First-principles data

Formula  System  Theory  Remark  Result
CH2C(O)CHNCH2O adsorbed on Cu(111)  -  optB88-vdW//rev-vdW-DF2  the same calculation in rev-vdW-DF2 missed its lab check  formation energy referenced to gas-phase CH4, H2O, NH3 and H2 5.66 eV
N_O in a-InGaZnO4 (cooling rate 3 K/ps)  O site with d(O–Ga) = 1.88 Å, d(O–Zn) = 2.02, 2.10 Å and d(O–In) = 2.29 Å in the defect-free cell, ε_F at CBM, μ = ½E(N2) and ½E(O2)  HISS  a learned potential made the glass; not checked against measurements, and a related check on crystals missed; one site in one model; includes a lasting rearrangement of the glass  formation energy in charge state +1 5.42 eV
chain-C6 adsorbed on Ir(111)  chain-C6: a chain of bare carbon atoms  RPBE//rev-vdW-DF2  the same calculation in rev-vdW-DF2 missed its lab check  ΔE_f [CH4(g)/H2(g) reference] 12.00 eV
interstitial C near the interface of SiO2 with the polar 4H-SiC faces, (0001) and (000-1)  2.1 Å into the amorphous SiO2 from interface 1, the Si face, (0001), of 4H-SiC against SiO2, bonded to 1 O at charge +2, bonded to 1 H + 1 O + 1 Si at charge -1, Fermi level at the VBM of 4H-SiC, against graphite  HISS  one site in one model; the defect moves or rebonds away from this site; its depth differs with its charge; not checked against measurements  defect formation energy in charge state +2 0.30 eV
Ir(acac)2 adsorbed on Al/Ir-terminated IrAl(110)  acac: acetylacetonate  rev-vdW-DF2  this method missed its lab check  formation energy referenced to solid Ir and gas-phase CH4, H2O and H2 9.70 eV
F on O's site in amorphous In-Ga oxide (In:Ga = 1:5)  mean over 4 sites with 3 Ga around the defect's anion, Fermi level at the conduction band minimum, against ½F2 and ½O2  HSE06  a learned potential made the glass; not checked against measurements  formation energy in charge state +1 0.19 eV
C atom adsorbed on Rh(111) at a N precoverage of 4.0 nm⁻²  supercell area of 1.01 nm²  r2SCAN+rVV10//rev-vdW-DF2  the same calculation in rev-vdW-DF2 missed its lab check on clean surfaces; the layer rearranges into a higher form than its reference, and a lower one may exist; the slab's lower magnetic state isn't used  ΔE_f [CH4(g)/H2(g) reference] 1.89 eV; ΔΔE_ads vs. clean surface (positive = weaker binding) 0.49 eV
interstitial O2 molecule in a-InGaZnO of composition In:Ga:Zn = 10:1:1  vs. gas-phase O2, Fermi level set to the CB edge, site by a void, relaxed structure for q = 0: triplet O2, zero metal coordination on each O  r2SCAN  a learned potential made the glass; not checked against measurements, and a related check on crystals missed; without dispersion; one site in one model  formation energy in charge state 0 0.63 eV; formation energy in charge state -1 0.45 eV